First-principles data

crystal	case	functional	remark	absolute IR intensity A per cell (E-field perpendicular to the surface) [km/mol]
bare Si(001)-2×1	band of the Si-P stretch of PH2 bonded to Si (mixed with the motion of the slab's own bonds; one mode per cell) at the reacting site after the step PH3(g) → PH2* + H* (at the two atoms of one dimer (bare Si and bare Si)), 2.4 nm² cell	DFT-PBEsol	not checked against measurements; the product may have lower forms	2.4
a-SiO2 surface at a coverage of 4.1 OH/nm²	band of the umbrella of CH3 bonded to N (mixed with the antisymmetric deformation of CH3 bonded to Si; 2 modes per cell) at the reacting site before the step O-H* + O-SiMe2(NMe2)* → (O)2SiMe2* + HNMe2 (earlier: SiMe2(NMe2)2 binds at O-H and loses NMe2 as HNMe2), 1.5 nm² cell	rev-vdW-DF2	not checked against measurements; one small patch, and a learned potential made the glass	0.4